Computed values

compound	symmetry	method	result
TiNbTa8Mo2	No. 2	r2SCAN	mean distance from Ti to its 8 nearest neighbours 2.851 Å
ordered Hf3.5Ti0.5Mo3	No. 6	r2SCAN	mean distance from Ti to its 8 nearest neighbours 2.853 Å; mean distance from Hf to its 8 nearest neighbours 2.905 Å
Ti2NbCo4Ag	P2/m	PBEsol	mean distance from Ti to its 8 nearest neighbours 2.523 Å; mean distance from Nb to its 8 nearest neighbours 2.585 Å
ZrTiNi4Si12	C2/m	r2SCAN	mean distance from Ti to its 8 nearest neighbours 2.652 Å; mean distance from Zr to its 8 nearest neighbours 2.711 Å